First-principles data

At the DFT-PBEsol level, RuHf2 (P4/mmm) shows a volume per atom of 18.1 Å^3/atom.
At the DFT-r2SCAN level, V2Mg2O7 (C2/m) (-1.5% biaxial strain in (100), no Poisson relaxation) (remark: without LO-TO splitting) shows a top zone-centre optical mode of 953 cm-1.
According to DFT-r2SCAN, CrSbF6 (R-3) has a hole effective mass (harmonic mean over directions) of 3.612 m_0.
At the TM level, V2O2IBr3 (P1) shows a total magnetic moment per atom of 0.25 Bohr magnetons per atom.
At the DFT-r2SCAN level, PdCo3Fe2 (P4mm) (keeping the Fe2Co3Ni lattice) shows a mean density of states in a window of roughly ±0.2 eV centred on EF of 0.576 states/eV per atom, a near-EF spin polarization of -53.06 % and a largest local magnetic moment (spin contribution) of 2.921 Bohr magnetons.
According to GFN1-xTB (tight binding), CGe2Si5 (I-42m) has a volume per atom of 19.1 Å^3/atom.
According to DFT-PBEsol, AgAlS2 (Pna21) (at 2 GPa) has a static relative permittivity of 8.2.
According to DFT-HSE06, BiIn2Au2Sb (R3m) has an E_f of -0.09 eV per atom.
According to rVV10, CrMo2S2Se4 (P3m1) ((0001) in-plane biaxial strain of -2%) (remark: not the ground state; doubtful; without LO-TO splitting) has a top zone-centre optical mode of 453 cm-1.
At the HISS level, Al2Ga4Sb5As (C222) shows a calculated band gap of 0.00 eV.
At the HSE03+SOC level, NaBiTi2O6 (R3) (on the lattice of NaBiHf2O6) (remark: doubtful) shows a lowest optical phonon frequency at Γ (imaginary shown as negative) of -28.13 cm-1.
According to DFT-PBEsol, Y2NBi (P4/nmm) ((110) in-plane biaxial strain of +1%) has a mean density of states in a window of roughly ±0.2 eV centred on EF of 0.105 states/eV per atom, an E(ε) − E(0) of 2.553 meV per atom and an average in-plane stress (tensile positive) of 1.777 GPa.